DFT results

Within HSE06, the (Te_Si–Se_Si) defect complex in Si-I (charge +1, spin 1/2, about C3v symmetry, nucleus: Se with 3 Si at 2.41 to 2.42 Å, part of the defect, 2.41 Å from the atom with the most spin) (remark: probably depends on the cell's size; sensitive to the k-mesh; the isotropic part lacks core polarization; in a test radical the isotropic part was over 25% off the all-electron value) is found to have an isotropic part of the ⁷⁷Se hyperfine interaction of 877 MHz and an axial part b of the ⁷⁷Se hyperfine interaction (A∥ = a_iso + 2b) of 17.1 MHz.